{"compound": "AlB2-type HfB2", "method": "r2SCAN", "density [g/cm³]": 11.21, "energy above competing phases [meV/atom]": -271, "cohesive energy [eV/atom]": 7.32, "states at Fermi level [per eV per atom]": 0.09, "measured": "density = 11.19 g/cm³, cohesive energy = 7.24 eV per atom (hexagonal, atomization energy from thermochemical data at 298 K)"}
{"compound": "In0.875Ga0.125As0.4375P0.5625–InGaP (In fraction 0.875) heterointerface, (001) orientation, at the in-plane lattice constant of InP", "method": "HSE06 with spin–orbit coupling", "electron barrier from the first layer into the second [eV]": 0.200, "hole barrier from the first layer into the second [eV]": 0.207, "calculated first layer's gap [eV]": 0.939, "calculated second layer's gap [eV]": 1.35}